Simulation summary

| crystal | case | theory | remark | ¹⁷O C_Q [MHz] |
|---|---|---|---|---|
| amorphous InGaZnO4 (a-InGaZnO4) | O atom (bonded to 1 Ga and 3 Zn; 3.97 Å from the defect) at interstitial H (charge +1; as a hydroxyl; nearest metals Zn at 2.4 Å, Zn at 2.5 Å, Zn at 2.5 Å, In at 2.7 Å and Ga at 2.9 Å) | HSE06 on r2SCAN geometries | such values missed their lab check; a learned potential made the glass | -2.56 |